Cd-Zn-Bi compound CdZn2Bi2 (No. 164) | DFT (PBEsol) | D_calc 8.677 g/cc | nearest-neighbor distance averaged over all atoms 2.844 Å | unit cell dimension a 4.355 Å | c lattice constant 7.702 Å | mean Cd-site bond distance (CN = 6) 3.090 Å
hafnium gallium selenide Hf4GaSe8 (No. 216) | r2SCAN meta-GGA | D_calc 7.514 g/cc | nearest-neighbor distance averaged over all atoms 2.563 Å | unit cell dimension a 10.78 Å | average distance from the Se site to its first coordination shell 2.672 Å
TlGeBiI6 (No. 149) | HSE06 hybrid DFT | D_calc 5.066 g/cc | nearest-neighbor distance averaged over all atoms 3.082 Å | unit cell dimension a 7.790 Å | c lattice constant 7.781 Å | mean Tl-site bond distance (CN = 6) 3.546 Å
Ca-Mg-Ni-Sn compound Ca2MgNi4Sn3 (No. 115) | r2SCAN meta-GGA | D_calc 5.922 g/cc | nearest-neighbor distance averaged over all atoms 2.669 Å | unit cell dimension a 4.373 Å | c lattice constant 10.20 Å | average distance from the Sn site to its first coordination shell 2.533 Å
Pb2H2Cl4 (No. 14) | r2SCAN+rVV10 | D_calc 4.508 g/cc | nearest-neighbor distance averaged over all atoms 1.981 Å | unit cell dimension a 8.925 Å | cell length b 5.737 Å | conventional unit-cell parameter β 118.1 ° | average distance from the Pb site to its first coordination shell 2.464 Å
magnesium tungsten manganese boride MgWMn2B4 (No. 47) | r2SCAN meta-GGA | D_calc 7.804 g/cc | nearest-neighbor distance averaged over all atoms 1.999 Å | unit cell dimension a 2.953 Å | cell length b 2.976 Å | c lattice constant 8.747 Å | mean W-site bond distance (CN = 12) 2.346 Å
CoMgC4N4Se4 (No. 82) | DFT (PBEsol) | D_calc 2.836 g/cc | nearest-neighbor distance averaged over all atoms 1.506 Å | unit cell dimension a 11.11 Å | c lattice constant 4.773 Å | mean Mg-site bond distance (CN = 4) 2.611 Å
Hf-Co-Sn compound HfCo2Sn (No. 131), AFM, alternating (110) planes | DFT (PBEsol) | D_calc 11.69 g/cc | nearest-neighbor distance averaged over all atoms 2.659 Å [expt.: HfCo2Sn (AlCu2Mn type, Fm-3m): density 11.56 g/cm³ (X-ray density)]